First-principles data

## cubic Mg₂Ca₆N (space group No. 225)
PET-OMat-S (machine-learned potential) results
bulk modulus: 26 GPa